First-principles data

compound & space group & functional & atomic volume [A^3/atom] \\
\hline
Pd$_{3}$Fe & Pmmm & GGA-PBEsol & 14.0 \\